DFT results

When Pt on Ag's site in Ag2CdSiS4 (space group Pmn21) is calculated with the study of a defect (r2SCAN, against HSE06's band edges), the formation energy of the defect with the Fermi level at mid-gap, under growth conditions that favour it is 1.76 eV.
When Y$_4$AsTe$_3$ (space group No. 65) is calculated with r2SCAN+rVV10, the bulk elastic modulus is 69 GPa.
We ran DD-r2SCANH with spin-orbit coupling on Ca$_4$Ta$_6$O$_{19}$ (space group No. 197) and found that its bandgap difference (lowest direct − fundamental, DD-r2SCANH) is 0.00 eV.
We ran r2SCAN meta-GGA on YbAgAl₂ (space group R3̄m) and found that its density ρ is 7.13 g/cc, its E$_{hull}$ (compound itself excluded from the hull) is 5 meV per atom, its energy of cohesion is 3.41 eV/atom and its DOS at E$_F$ is 0.65 per eV per atom.
When Cu$_8$Ge$_3$ (space group No. 11) is calculated with r2SCAN+rVV10, the mean specific surface energy of the Wulff polyhedron is 1.28 J m-2, the Wulff area fraction of the main facet family is 25 %, the flatness of the crystal's equilibrium form is 1.12, the elongation of the equilibrium crystal shape is 1.04 and the energy of formation of a 5 nm nanocrystal is 0.158 eV/atom.
When V$_3$Co$_{20}$B$_6$ (space group No. 225) is calculated with r2SCAN meta-GGA, the modulus of rigidity (G) is 117 GPa and the Young's modulus E is 301 GPa.
We ran r2SCAN+U on Ba$_{16}$LaSc$_7$Mo$_8$O$_{48}$ (space group No. 139) and found that its calculated electronic band gap is 0.7 eV.
When Ac$_5$Tc$_2$O$_{12}$ (space group No. 12) is calculated with r2SCAN meta-GGA, the atomic volume is 17 A^3/atom.
When SrMg$_4$Ag (space group No. 63) is calculated with r2SCAN meta-GGA, the atomic volume is 26 A^3/atom.
We ran r2SCAN+rVV10, against HSE06's band edges on Sb on Te's site in Zn5Te4Se (space group P3m1) (remark: with a trapped carrier that spread in a larger cell) and found that its depth of the defect's deepest level from the nearer band edge is 0.74 eV and its acceptor ionization energy ΔE$_A$ from the valence band edge is 0.74 eV.
We ran r2SCAN+rVV10 on HgIn$_4$P$_4$S (space group No. 160) and found that its modulus of rigidity (G) is 30 GPa and its Young's modulus E is 78 GPa.
We ran r2SCAN meta-GGA on the (012) surface of ZnAlAsSe (space group Pmm2) (remark: may be polar) and found that its surface energy is 0.8 J m-2.
When the (11-20) surface of NbW4 (space group R-3m) is calculated with r2SCAN meta-GGA, the r2SCAN molecular adsorption energy of CO$_2$ is -1.69 eV.
When Sr2Ag2NiO2Se2 (space group I4/mmm) is calculated with r2SCAN+rVV10, the maximum local magnetic moment is 1.51 Bohr magnetons, the J$_s$ is 0.00 T and the E(lowest non-FM order) − E(FM) is -100 meV per magnetic atom.
When CuAuGa2O4 (space group P-6m2) is calculated with r2SCAN meta-GGA, the bulk elastic modulus is 177 GPa.
We ran r2SCAN meta-GGA on Mg$_2$IrAl (space group No. 216) and found that its atomic volume is 16 A^3/atom.
We ran r2SCAN meta-GGA on KAg$_5$Cd$_7$ (space group No. 44) and found that its modulus of rigidity (G) is 19 GPa and its Young's modulus E is 51 GPa.
We ran r2SCAN meta-GGA on Sc$_6$CoTe$_2$ (space group No. 189) and found that its maximum local magnetic moment is 1.12 Bohr magnetons, its J$_s$ is 0.00 T, its absolute value of the spin polarization at E$_F$ is 0.00 % and its E(lowest non-FM order) − E(FM) is -16 meV per magnetic atom.
When YMoN$_3$ (space group No. 33) is calculated with HSE06 hybrid DFT, the calculated direct band gap is 2.20 eV and the calculated electronic band gap E$_g$ with SOC included is 2.08 eV.
We ran r2SCAN+rVV10 on Cu$_2$SnSeS$_2$ (space group No. 9) and found that its bulk elastic modulus is 74 GPa.
We ran r2SCAN meta-GGA on Ti$_{16}$N$_{15}$ (space group No. 229) (without spin polarization) and found that its enthalpy of formation is -1.9 eV/atom.
When the (100) surface of Pb4ZnTiNb2O12 (space group Pm) is calculated with r2SCAN meta-GGA, the surface energy is 0.8 J m-2.
When LaGaAl$_3$ (space group No. 107) is calculated with r2SCAN meta-GGA, the spin polarization of the current (negative for minority spin) is 0.00 %, the smallest principal plasma frequency is 4.74 eV, the plasma frequency maximized over polarization directions is 5.68 eV, the ρλ product is 13.4 10⁻¹⁶ Ω m², the best-axis resistivity scaling figure of merit ρ$_0$ × λ is 10.4 10⁻¹⁶ Ω m² and the ρλ along the worst axis is 15.7 10⁻¹⁶ Ω m².
We ran r2SCAN+rVV10 on Ho$_6$FeBi$_2$ (space group No. 189) and found that its modulus of rigidity (G) is 37 GPa and its Young's modulus E is 93 GPa.
We ran r2SCAN+rVV10 on Ag$_{16}$RhSn$_7$Se$_{16}$S$_8$ (space group No. 6) and found that its total magnetic moment per atom is 0.0 μ_B/atom.
We ran r2SCAN meta-GGA on CdGeO3 ilmenite (space group R-3) and found that its self-trapped hole level depth is 1.44 eV and its E$_{ST}$ (hole) is 0.44 eV.
We ran DFT (PBEsol) on Cu$_{16}$Cd$_7$ZnO$_{32}$ (space group No. 82) and found that its density ρ is 6.75 g/cc and its E$_{hull}$ (compound itself excluded from the hull) is 10 meV per atom.
When a neutral tungsten monovacancy in Gd$_2$WO$_6$ (space group No. 19) (W-rich chemical potentials) is calculated with r2SCAN meta-GGA, the defect formation enthalpy ΔH$_f$ is 13.9 eV.
When a (310)-oriented surface of Sc$_2$Ir$_5$AlB$_2$ (space group No. 127) is calculated with r2SCAN meta-GGA, the surface energy is 2.7 J m-2.
We ran a hydrogen-like model (on r2SCAN's band mass) on La on Ba's site in BaGe2O5 (space group Cmce) (remark: a hydrogen-like estimate) and found that its E$_C$ − E$_D$ (HSE06) is 0.02 eV and its deepest defect level from the nearest band edge (HSE06) is 0.02 eV.
When NdMgGa (space group No. 189) is calculated with r2SCAN meta-GGA (remark: 4f moments left out), the total magnetic moment per atom is 0.0 μ_B/atom.
When Rb$_3$In$_2$Bi$_3$ (space group No. 63) is calculated with r2SCAN+rVV10, the modulus of rigidity (G) is 11 GPa and the Young's modulus E is 27 GPa.